HISS predicts that substitutional C on an O site with added H near the amorphous HfO2/amorphous In3GaZn2O8 interface (0.5 Å into the amorphous In3GaZn2O8 from interface 1) (remark: one site in one model; the glass itself may hold the carrier; the passivant doesn't stay bonded at the defect; includes a wider rearrangement of the stack; the same calculation in HSE06 missed its lab check) has a transition level above valence band of amorphous In3GaZn2O8 (+3/-1) of 2.98 eV.